Calculated properties

- beta-digallium triselenide, +1.6% biaxial strain in the (001) plane, other dimensions held: GGA-PBEsol E_strain 2.934 meV atom⁻¹, mean biaxial stress (tension positive) 1.143 GPa
- Ti₃InN in No. 221, +3% uniaxial strain along [001]: LDA E_strain 1.600 meV atom⁻¹, longitudinal stress in uniaxial tension (+) or compression (−) 2.387 GPa
- tungstenite (tungsten disulphide) in No. 194, +1.5% biaxial strain in the (0001) plane, other dimensions held: MACE-MPA-0+D3(BJ) (machine-learned potential) E_strain 7.816 meV atom⁻¹, mean biaxial stress (tension positive) 4.460 GPa
- AuSiAs in No. 160, -3% uniaxial strain along [11-20]: PET-OMAD-S (machine-learned potential) E_strain 5.299 meV atom⁻¹, longitudinal stress in uniaxial tension (+) or compression (−) -2.540 GPa
- Sn3Ge5 in P-4m2, -0.75% biaxial strain in the (110) plane: HISS E_strain 1.146 meV atom⁻¹, mean biaxial stress (tension positive) -0.929 GPa
- NaO₂Cl in No. 15, +1% uniaxial strain along [001]: GGA-PBEsol E_strain 0.210 meV atom⁻¹, longitudinal stress in uniaxial tension (+) or compression (−) 0.446 GPa
- MoPAs in No. 36, -2.25% biaxial strain in the (001) plane: MACE-MPA-0 (machine-learned potential) E_strain 13.96 meV atom⁻¹, mean biaxial stress (tension positive) -6.727 GPa
- carbon in No. 227, -0.5% uniaxial strain along [110]: GFN1-xTB (tight binding) E_strain 0.525 meV atom⁻¹, longitudinal stress in uniaxial tension (+) or compression (−) -6.056 GPa